When Rb(UO2)2(C2O4)2(OH)·2H2O (P21/m) is calculated with r2SCAN+U, the electrons per atom (filled shells, H 1s) is 0.3, the band centre from the valence band top (filled shells, H 1s) is -6.30 eV, the electrons per atom (filled shells, C 2p) is 1.8, the band centre from the valence band top (filled shells, C 2p) is -6.22 eV, the electrons per atom (filled shells, O 2p) is 4.6 and the band centre from the valence band top (filled shells, O 2p) is -2.81 eV. We ran r2SCAN+rVV10 on LaAuBi (P63/mmc) and found that its electrons per atom (filled shells, La 5d) is 2.1, its band centre from the Fermi level (filled shells, La 5d) is -2.69 eV, its electrons per atom (filled shells, La 4f) is 0.2, its band centre from the Fermi level (filled shells, La 4f) is -2.11 eV, its electrons per atom (filled shells, Au 5d) is 9.6 and its band centre from the Fermi level (filled shells, Au 5d) is -4.93 eV. When La2Pd2In (P4/mbm) is calculated with DFT (r2SCAN), the electrons per atom (filled shells, In 5s) is 1.2, the band centre from the Fermi level (filled shells, In 5s) is -5.39 eV, the electrons per atom (filled shells, In 5p) is 2.0 and the band centre from the Fermi level (filled shells, In 5p) is -1.76 eV. When RbBa2Mn2F11 (I4/mmm) is calculated with r2SCAN+U, the electrons per atom (filled shells, Rb 4p) is 6.0, the band centre from the valence band top (filled shells, Rb 4p) is -9.09 eV, the electrons per atom (filled shells, Ba 5p) is 6.0, the band centre from the valence band top (filled shells, Ba 5p) is -10.91 eV, the electrons per atom (filled shells, Mn 3d) is 4.8 and the band centre from the valence band top (filled shells, Mn 3d) is -3.74 eV. We ran DFT (r2SCAN) on Ni6Ge2As (P-62m) and found that its electrons per atom (filled shells, As 4s) is 1.6, its band centre from the Fermi level (filled shells, As 4s) is -13.41 eV, its electrons per atom (filled shells, As 4p) is 3.8 and its band centre from the Fermi level (filled shells, As 4p) is -6.00 eV. We ran DFT (r2SCAN) on Sr3CaTa2O9 (P21/c) and found that its electrons per atom (filled shells, Ta 5d) is 2.4, its band centre from the valence band top (filled shells, Ta 5d) is -3.12 eV, its electrons per atom (filled shells, O 2p) is 5.1 and its band centre from the valence band top (filled shells, O 2p) is -1.64 eV. When VOCl3 (Pnma) is calculated with r2SCAN+rVV10, the electrons per atom (filled shells, V 3d) is 3.2, the band centre from the valence band top (filled shells, V 3d) is -2.62 eV, the electrons per atom (filled shells, O 2p) is 4.4, the band centre from the valence band top (filled shells, O 2p) is -2.36 eV, the electrons per atom (filled shells, Cl 3p) is 5.3 and the band centre from the valence band top (filled shells, Cl 3p) is -1.46 eV. When TlNdAg2S3 (Pnma) is calculated with DFT (r2SCAN), the electrons per atom (filled shells, S 3p) is 4.8 and the band centre from the valence band top (filled shells, S 3p) is -2.49 eV. When RbK2GdNb2O8 (P-3m1) is calculated with DFT (r2SCAN), the electrons per atom (filled shells, Gd 4f) is 7.1, the band centre from the valence band top (filled shells, Gd 4f) is -1.69 eV, the electrons per atom (filled shells, Nb 4d) is 2.7, the band centre from the valence band top (filled shells, Nb 4d) is -2.55 eV, the electrons per atom (filled shells, O 2p) is 4.9 and the band centre from the valence band top (filled shells, O 2p) is -1.39 eV. When Sr2PmPaS6 (P21/c) is calculated with r2SCAN+rVV10, the electrons per atom (filled shells, Pm 5d) is 1.9, the electrons per atom (filled shells, Pa 6d) is 2.8, the electrons per atom (filled shells, Pa 5f) is 1.7, the band centre from the valence band top (filled shells, Pa 5f) is -0.93 eV, the electrons per atom (filled shells, S 3p) is 4.8 and the band centre from the valence band top (filled shells, S 3p) is -1.36 eV. When Ba2AgGaSe5 (Cmc21) is calculated with r2SCAN+rVV10, the electrons per atom (filled shells, Ag 4d) is 9.9, the band centre from the valence band top (filled shells, Ag 4d) is -4.10 eV, the electrons per atom (filled shells, Ba 5p) is 6.0, the band centre from the valence band top (filled shells, Ba 5p) is -13.29 eV, the electrons per atom (filled shells, Ga 4s) is 1.1 and the band centre from the valence band top (filled shells, Ga 4s) is -7.84 eV. We ran DFT (r2SCAN) on La3ZrN4 (Cmmm) and found that its electrons per atom (filled shells, N 2p) is 4.0 and its band centre from the Fermi level (filled shells, N 2p) is -2.78 eV. We ran r2SCAN+rVV10 on Rb2GdYTe4 (P-3m1) and found that its electrons per atom (filled shells, Te 5s) is 1.7, its band centre from the valence band top (filled shells, Te 5s) is -9.96 eV, its electrons per atom (filled shells, Te 5p) is 4.8 and its band centre from the valence band top (filled shells, Te 5p) is -1.58 eV. We ran DFT (r2SCAN) on Mg3RhAl3Ge2 (P-62m) and found that its electrons per atom (filled shells, Rh 4d) is 8.7, its band centre from the Fermi level (filled shells, Rh 4d) is -2.78 eV, its electrons per atom (filled shells, Al 3p) is 2.4, its band centre from the Fermi level (filled shells, Al 3p) is -3.80 eV, its electrons per atom (filled shells, Ge 4s) is 1.5 and its band centre from the Fermi level (filled shells, Ge 4s) is -8.58 eV. When C10H8CoN2O6V2 (P-1) is calculated with r2SCAN+rVV10, the electrons per atom (filled shells, N 2p) is 3.4, the band centre from the valence band top (filled shells, N 2p) is -5.02 eV, the electrons per atom (filled shells, H 1s) is 0.7, the band centre from the valence band top (filled shells, H 1s) is -6.51 eV, the electrons per atom (filled shells, Co 3d) is 7.2 and the band centre from the valence band top (filled shells, Co 3d) is -2.09 eV. When Fe2Rh (Cmcm) is calculated with DFT (r2SCAN), the electrons per atom (filled shells, Fe 3d) is 6.6, the band centre from the Fermi level (filled shells, Fe 3d) is -3.14 eV, the electrons per atom (filled shells, Rh 4d) is 8.4 and the band centre from the Fermi level (filled shells, Rh 4d) is -3.17 eV. When LaNiN3 (Cmmm) is calculated with DFT (r2SCAN), the electrons per atom (filled shells, N 2p) is 3.6 and the band centre from the Fermi level (filled shells, N 2p) is -5.03 eV. When PbThCl14 (P1) is calculated with r2SCAN+rVV10, the electrons per atom (filled shells, Cl 3p) is 5.2 and the band centre from the valence band top (filled shells, Cl 3p) is -1.89 eV. We ran r2SCAN+U on MnSb4O12 (P1) and found that its electrons per atom (filled shells, O 2p) is 5.0 and its band centre from the valence band top (filled shells, O 2p) is -2.80 eV. We ran DFT (r2SCAN) on Co3GeSi2 (P6/mmm) and found that its electrons per atom (filled shells, Si 3p) is 2.8 and its band centre from the Fermi level (filled shells, Si 3p) is -4.50 eV. When LaFe2SnO6 (P1) is calculated with r2SCAN+U, the electrons per atom (filled shells, Sn 5s) is 0.7, the band centre from the valence band top (filled shells, Sn 5s) is -7.60 eV, the electrons per atom (filled shells, Sn 5p) is 0.9, the band centre from the valence band top (filled shells, Sn 5p) is -5.13 eV, the electrons per atom (filled shells, O 2p) is 5.0 and the band centre from the valence band top (filled shells, O 2p) is -3.73 eV. When Tl2AgBrCl3 (Amm2) is calculated with r2SCAN+rVV10, the electrons per atom (filled shells, Tl 6s) is 2.0, the band centre from the valence band top (filled shells, Tl 6s) is -3.40 eV, the electrons per atom (filled shells, Tl 6p) is 0.8, the electrons per atom (filled shells, Ag 4d) is 9.5, the band centre from the valence band top (filled shells, Ag 4d) is -3.95 eV and the electrons per atom (filled shells, Br 4p) is 5.3. We ran DFT (r2SCAN) on CaCoNiAs2 (I-4m2) and found that its electrons per atom (filled shells, Co 3d) is 7.9, its band centre from the Fermi level (filled shells, Co 3d) is -2.33 eV, its electrons per atom (filled shells, Ni 3d) is 8.9, its band centre from the Fermi level (filled shells, Ni 3d) is -2.38 eV, its electrons per atom (filled shells, As 4s) is 1.7 and its band centre from the Fermi level (filled shells, As 4s) is -12.22 eV. When BaPdAgSn2 (I-4m2) is calculated with DFT (r2SCAN), the electrons per atom (filled shells, Sn 5s) is 1.6, the band centre from the Fermi level (filled shells, Sn 5s) is -7.35 eV, the electrons per atom (filled shells, Sn 5p) is 3.1 and the band centre from the Fermi level (filled shells, Sn 5p) is -2.37 eV. We ran DFT (r2SCAN) on LaMg6In6 (Immm) and found that its electrons per atom (filled shells, La 5d) is 2.4, its band centre from the Fermi level (filled shells, La 5d) is -2.05 eV, its electrons per atom (filled shells, La 4f) is 0.2, its band centre from the Fermi level (filled shells, La 4f) is -0.96 eV, its electrons per atom (filled shells, In 5s) is 1.5 and its band centre from the Fermi level (filled shells, In 5s) is -5.41 eV. We ran DFT (r2SCAN) on DyCu3Ga2 (P6/mmm) and found that its electrons per atom (filled shells, Dy 5d) is 2.3, its band centre from the Fermi level (filled shells, Dy 5d) is -2.38 eV, its electrons per atom (filled shells, Cu 3d) is 9.7, its band centre from the Fermi level (filled shells, Cu 3d) is -3.42 eV, its electrons per atom (filled shells, Ga 4s) is 1.2 and its band centre from the Fermi level (filled shells, Ga 4s) is -7.18 eV. We ran r2SCAN+U on CsCo2PaO6 (Cmcm) and found that its electrons per atom (filled shells, Cs 5p) is 5.9, its band centre from the valence band top (filled shells, Cs 5p) is -6.93 eV, its electrons per atom (filled shells, Co 3d) is 6.8, its band centre from the valence band top (filled shells, Co 3d) is -4.12 eV, its electrons per atom (filled shells, Pa 6d) is 1.6 and its band centre from the valence band top (filled shells, Pa 6d) is -3.06 eV. We ran DFT (r2SCAN) on Mg2Pt5ZnSi2 (P4/mbm) and found that its electrons per atom (filled shells, Pt 5d) is 9.1, its band centre from the Fermi level (filled shells, Pt 5d) is -4.31 eV, its electrons per atom (filled shells, Zn 3d) is 10, its band centre from the Fermi level (filled shells, Zn 3d) is -7.71 eV, its electrons per atom (filled shells, Si 3p) is 3.1 and its band centre from the Fermi level (filled shells, Si 3p) is -5.55 eV. We ran DFT (r2SCAN) on La2Ir4SnSb3 (P-4m2) and found that its electrons per atom (filled shells, Sn 5s) is 1.3, its band centre from the Fermi level (filled shells, Sn 5s) is -8.13 eV, its electrons per atom (filled shells, Sn 5p) is 2.6, its band centre from the Fermi level (filled shells, Sn 5p) is -3.73 eV, its electrons per atom (filled shells, Sb 5s) is 1.5 and its band centre from the Fermi level (filled shells, Sb 5s) is -10.62 eV. We ran r2SCAN+rVV10 on Y8ZnTe4Se3 (R-3m) and found that its electrons per atom (filled shells, Y 4d) is 2.2, its band centre from the Fermi level (filled shells, Y 4d) is -2.97 eV, its electrons per atom (filled shells, Zn 3d) is 9.9, its band centre from the Fermi level (filled shells, Zn 3d) is -7.11 eV, its electrons per atom (filled shells, Te 5s) is 1.6 and its band centre from the Fermi level (filled shells, Te 5s) is -12.55 eV. We ran DFT (r2SCAN) on Zr2Ag2Al (Cmmm) and found that its electrons per atom (filled shells, Zr 4d) is 3.2, its band centre from the Fermi level (filled shells, Zr 4d) is -1.71 eV, its electrons per atom (filled shells, Ag 4d) is 9.8, its band centre from the Fermi level (filled shells, Ag 4d) is -4.90 eV, its electrons per atom (filled shells, Al 3p) is 2.2 and its band centre from the Fermi level (filled shells, Al 3p) is -2.68 eV. When MgPu2Br6 (C2/m) is calculated with r2SCAN+rVV10, the electrons per atom (filled shells, Pu 6d) is 1.9, the electrons per atom (filled shells, Pu 5f) is 5.5, the band centre from the valence band top (filled shells, Pu 5f) is -0.88 eV, the electrons per atom (filled shells, Br 4p) is 5.4 and the band centre from the valence band top (filled shells, Br 4p) is -4.59 eV.